DFT results

r²SCAN gives the 151Eu Mössbauer spectrum of Eu2FeSbO7 in Imma an average isomer shift relative to EuF3 of 0.1 mm/s.
r²SCAN gives the 151Eu Mössbauer spectrum of Eu2Ge in Pnma an average isomer shift relative to EuF3 of -7.3 mm/s.
r²SCAN predicts that the 151Eu Mössbauer spectrum of Eu3Sc2O7 in Cmc21 has an average isomer shift relative to EuF3 of -2.9 mm/s.
r²SCAN gives the 151Eu Mössbauer spectrum of Eu5Pt2 in C2/c an average isomer shift relative to EuF3 of -4.7 mm/s.
r²SCAN gives the 151Eu Mössbauer spectrum of EuAgIn in Imm2 an average isomer shift relative to EuF3 of -8.9 mm/s.
r²SCAN gives the 151Eu Mössbauer spectrum of monoclinic Eu2O3 an average isomer shift relative to EuF3 of 1.6 mm/s.
r2SCAN+rVV10 predicts that the 151Eu Mössbauer spectrum of Eu4P2I3 in P-3m1 has an average isomer shift relative to EuF3 of -8.4 mm/s.
r²SCAN predicts that the 151Eu Mössbauer spectrum of Eu3Ta2N6 in I4/mmm has an average isomer shift relative to EuF3 of -5.3 mm/s.
r2SCAN+rVV10 gives the 151Eu Mössbauer spectrum of Eu3Bi2S4F4 in I4/mmm an average isomer shift relative to EuF3 of -10.8 mm/s.
r²SCAN gives the 151Eu Mössbauer spectrum of Eu3GaO6 in Cmc21 an average isomer shift relative to EuF3 of 1.5 mm/s.
r²SCAN gives the 151Eu Mössbauer spectrum of Eu2RhCuIn4 in Amm2 an average isomer shift relative to EuF3 of -8.3 mm/s.
r2SCAN+rVV10 gives the 151Eu Mössbauer spectrum of Eu4OBr6 in P63mc an average isomer shift relative to EuF3 of -13.7 mm/s.
r2SCAN+rVV10 gives the 151Eu Mössbauer spectrum of Eu2CdAs2 in Cmc21 an average isomer shift relative to EuF3 of -10.3 mm/s.
r²SCAN predicts that the 151Eu Mössbauer spectrum of Eu2Pt3Sn5 in Cmc21 has an average isomer shift relative to EuF3 of -9.1 mm/s.
r2SCAN+rVV10 predicts that the 151Eu Mössbauer spectrum of C30H10Eu4O26 in P-1 has an average isomer shift relative to EuF3 of 0.4 mm/s.
r²SCAN predicts that the 151Eu Mössbauer spectrum of Eu3Mg5Si5 in Pnma has an average isomer shift relative to EuF3 of -9.7 mm/s.